Computed values

Compound & Symmetry & System & Method & Remark & Result & measured \\
\hline
WTi & Pm$\bar{3}$m, cubic & +0.5% biaxial strain in the (001) plane & PBE & without LO-TO splitting & highest Γ-point phonon frequency 239 1/cm & - \\
orthorhombic ordered Ba0.5Ca0.5HfO3 & Amm2 & - & rSCAN & - & CBM effective mass 0.69 m_e & - \\
FeRhAl2 & Fm-3m & - & PBE & - & average volume per atom 12.8 Å3/atom & - \\
Al$_3$In$_2$NSb$_4$ & R3m, rhombohedral & - & PBEsol & - & ρ$_{calc}$ 4.946 g/cm3; average distance from each atom to its closest neighbor 2.498 angstrom; unit-cell parameter a 4.237 angstrom; lattice parameter c 52.57 angstrom; mean Sb-site bond distance (CN = 4) 2.697 angstrom & - \\
SnFe$_6$LiGe$_3$ & R3m, rhombohedral & -1.6% biaxial strain in the (0001) plane & PBEsol & - & average volume per atom 12.8 Å3/atom & - \\
Mo$_3$W & R$\bar{3}$m, rhombohedral & +1.2% uniaxial strain along [1-100] & EAM (force field) & - & strain energy 2.320 meV per atom; uniaxial stress (+ tensile, − compressive) 3.906 GPa & - \\
InScN$_2$ & R$\bar{3}$m, rhombohedral & - & PET-MAD-S 1.6 (machine-learned potential) & without LO-TO splitting & highest Γ-point phonon frequency 607 1/cm & - \\
K2Li8TaNbO10 & P1 & +1.6% biaxial strain in the (010) plane & LDA & - & harmonic mean of the directional hole effective masses 2.237 m_e; strain energy 2.639 meV per atom; average in-plane stress (σ$_{xx}$ + σ$_{yy}$)/2 (tensile > 0) 2.870 GPa & - \\
Nb$_2$TaP$_3$ & P3m1, trigonal & - & PBEsol & - & average volume per atom 18.8 Å3/atom & - \\
ZrAl$_2$PbO$_6$ & R32, rhombohedral & - & SevenNet-l3i5 (machine-learned potential) & without LO-TO splitting & highest Γ-point phonon frequency 740 1/cm & - \\
In$_4$P$_2$AsSb & R3m, rhombohedral & - & GFN1-xTB (tight binding) & - & average volume per atom 28.6 Å3/atom & - \\
Bi2RuFeO6 & R3 & - & PBE & doubtful: the average over energy may be far from the value at the Fermi level itself, and can even change the other way & density of states within about 0.2 eV of the Fermi energy 0.629 states/eV per atom & - \\
Ni$_9$PtFePd & P4mm, tetragonal & - & PBE & - & average volume per atom 11.8 Å3/atom & - \\
CdIn2Se2Te2 & C2 & +3% uniaxial strain along [100] & LDA & - & CBM effective mass 0.08 m_e & - \\
W$_5$Ti$_2$ & Fmmm, orthorhombic & +2% uniaxial strain along [100], other dimensions held & EAM (force field) & - & strain energy 7.593 meV per atom; uniaxial stress (+ tensile, − compressive) 7.270 GPa & - \\
GeSi$_3$ & P2/m, monoclinic & +0.5% uniaxial strain along [100] & HSE06@PBE & - & computed VBM–CBM gap 0.80 eV & - \\
NbZr$_7$N$_8$ & C2/m, monoclinic & - & PBE & doubtful: it includes the strain energy of another functional's geometry & formation energy per atom -1.64 eV atom⁻¹ & - \\
wurtzite MgO & - & at 4.5 GPa & WC & - & CBM effective mass 0.36 m_e & - \\
ZnCdTe$_2$ & P3m1, trigonal & +1.6% uniaxial strain along [1-100] & PBEsol & - & average volume per atom 31.2 Å3/atom & - \\
CrAg$_2$F$_5$ & C2/c, monoclinic & - & r²SCAN & - & largest atomic spin magnetic moment 2.870 μB & - \\
PbHgS2 & R-3m & at 8 GPa & PET-OMAD-S (machine-learned potential) & - & lowest zone-center optical phonon frequency (negative if imaginary) 73.95 1/cm & - \\
SnAg$_3$ & Pm$\bar{3}$m, cubic & - & LDA & - & density of states within about 0.2 eV of the Fermi energy 0.285 states/eV per atom; G$_{Hill}$ 28.68 GPa; E$_{Hill}$ 79.47 GPa; C$_{11}$ 143.4 GPa; C$_{12}$ 101.8 GPa; C$_{44}$ 35.59 GPa & SnAg3 (Pmmn): Young's modulus 78.9 GPa (nanoindentation) \\
Ga$_5$PAs$_4$ & R3m, rhombohedral & - & r2SCAN+D3(BJ) & - & CBM effective mass 0.05 m_e & - \\
AlGa$_3$AsSb$_3$ & R3m, rhombohedral & +1.5% biaxial strain in the (0001) plane & PET-MAD-S 1.6+D3(BJ) (machine-learned potential) & - & average volume per atom 27.5 Å3/atom & - \\